Simulation summary

Crystal  Space group  Case  Functional  Result
YAl₂BP₄  No. 44  -  HSE06  DOS near EF (about ±0.2 eV) 0.170 states/eV per atom
Ru₇Co  No. 225  (001) in-plane biaxial strain of -1.6%  LDA  DOS near EF (about ±0.2 eV) 1.002 states/eV per atom; E(ε) − E(0) 12.64 meV per atom; mean in-plane stress (negative in compression) -9.884 GPa
Cu₃Co₄Si  No. 139  -  optPBE-vdW  DOS near EF (about ±0.2 eV) 1.150 states/eV per atom; spin polarisation of the electronic states near the Fermi level -64.90 %; maximum site-projected spin moment 0.840 Bohr magnetons
ordered SrRhGe₀.₅Si₀.₅  No. 99  (001) in-plane biaxial strain of -1%  HSE06  DOS near EF (about ±0.2 eV) 0.392 states/eV per atom